Computed values

Within r2SCAN, InThMo2N5 [P2] is found to have a volume of 13 Å³ per atom.

Within r²SCAN+rVV10, Sc3InSe6 [P2/c] is found to have a volume of 24 Å³ per atom.

Within r2SCAN, Sc4B [P-3m1] is found to have a volume of 22 Å³ per atom.

MnFeGe2 [C2/m] was studied in r2SCAN, where its volume equals 15 Å³ per atom.

Within r2SCAN, Mg2Nb2MnIr3 [Pn-3m] is found to have a volume of 16 Å³ per atom.

Within r2SCAN, Li2HgO2 [R-3m] is found to have a volume of 12 Å³ per atom.

InWO4 [Cmmm] was studied in r²SCAN+U, where its volume equals 12 Å³ per atom.

Within r2SCAN, In7Si2 [P21/c] is found to have a volume of 26 Å³ per atom.

Within r2SCAN, SrNi4ZnP3 [Cmcm] is found to have a volume of 14 Å³ per atom.

Within r²SCAN+rVV10, Cu3In2Sb4 [P-42m] is found to have a volume of 26 Å³ per atom.

Within r2SCAN, Ca2Cu5N3 [P21/m] is found to have a volume of 13 Å³ per atom.

Within r²SCAN+rVV10, TaNbS4 [Pmma] is found to have a volume of 20 Å³ per atom.